According to ωB97M-V/SMD//B3LYP-D4 with no outer waters, aqueous [VF2(OH)(H2O)3] (octahedral, triplet) has a q_IAO(V) of 1.48 e, an average intrinsic atomic orbital (IAO) charge per F ligand of -0.68 e, an IAO charge per coordinated H2O (avg.) of 0.14 e, an OH ligand charge (IAO) of -0.53 e, an IAO charge on the most positive H of 0.435 e and an integrated spin density on V of 1.96.